Computed values

When the (11-20) surface of CuCrO2 (P63/mmc) (ending in CuCrO2 over CuCrO2) is calculated with r²SCAN+U, the energy separation of unfilled surface states below the conduction-band bottom is 0.76 eV and the mean of the two principal surface stresses (tension positive) is 0.4 N/m.
We ran hybrid DFT (HSE06) on N on the S site (N_S) in triclinic ordered GeSe0.875S0.125 (P-1, #2) (remark: further charges may be stable) and found that its full width at half maximum of the emission band at 300 K for electron capture at charge 0 is 0.32 eV.